First-principles data

compound & symmetry & case & method & surface energy σ [J m-2] \\
\hline
CoRuV2Ge2 & Pmn21 & (100) slab, 3.8 Å thin film & DFT (r2SCAN) & 1.84 \\